Calculated properties

Compound  Case  Theory  Remark  Result
wurtzite GaN with Mg on 6.25% of the cation sites and Mo on 2.08% of the cation sites  stress-free, one quasi-random Ga44Mg3MoN48 cell, lowest unconstrained path found for polarization reversal in 48 formula units  LDA  not checked against measurements  polarisation switching barrier 107.4 meV per formula unit
polar orthorhombic (Pca21) HfO2 with Y on 12.5% of the cation sites and compensating vacancies on 3.12% of the O sites  (001) film at -2% biaxial strain, one quasi-random Hf28Y4O62 cell, uniform polarization reversal through the tetragonal structure  r²SCAN  not checked against measurements  polarisation switching barrier 44.2 meV per formula unit; ΔE(reversed − initial), same dopant site occupancy 38.6 meV per formula unit; c-axis spontaneous polarization, half the polarization change on switching 40.6 μC/cm2